Simulation summary

formula  space group  method  magnetic moment per atom [Bohr magnetons per atom]
Hf<sub>2</sub>RhIr  Cmcm  r2SCAN  0.00
Ba2Ca2Sb2O  I4/mmm  r2SCAN+rVV10  0.00
CuAlO<sub>2</sub>  P6<sub>3</sub>/mmc  r2SCAN+U  0.00
SrMnTh<sub>2</sub>N<sub>5</sub>  I4/mcm  r2SCAN  0.00